| Compound | Space group | Theory | Result |
|---|---|---|---|
| TaBr4F6 | P21/c | r2SCAN+rVV10 | depth of the other spin channel's band edge below the valence band maximum 0.01 eV; energy of the other spin channel's band edge above the conduction band minimum 2.04 eV |
| Y3AsS2 | Immm | HSE06 | computed bandgap energy 0.00 eV |